First-principles data

Mg2HgSe3 in C2/m by PET-MAD-S 1.6 (machine-learned potential) (remark: without LO-TO splitting) → ω_max(Γ) 276 cm⁻¹
SScY in P4/nmm by SG4 (remark: without LO-TO splitting) → ω_max(Γ) 318 cm⁻¹
M-carbon (C) by r²SCAN (remark: without LO-TO splitting) → ω_max(Γ) 1409 cm⁻¹ [experiment: C (diamond, Fd-3m): highest zone-centre phonon 1332 cm⁻¹ (single crystal, Raman)]
Cd4HgS3Te2 in Cm by Stillinger-Weber (force field) (remark: without LO-TO splitting) → ω_max(Γ) 363 cm⁻¹
Pd2Ge3 in P63/mmc by GGA-PBEsol (remark: without LO-TO splitting) → ω_max(Γ) 225 cm⁻¹
CaPb2Se4Sr in P2/m by PET-MAD-S 1.6 (machine-learned potential) (remark: without LO-TO splitting) → ω_max(Γ) 182 cm⁻¹
CdMoO5Sr2 in Immm by SevenNet-0 (machine-learned potential) (remark: doubtful: it relaxed to a cell whose proportions differ from the given one's by over 8%; without LO-TO splitting) → ω_max(Γ) 596 cm⁻¹
Ga4Hf5 in P6_3/mcm by HSE (remark: without LO-TO splitting) → ω_max(Γ) 237 cm⁻¹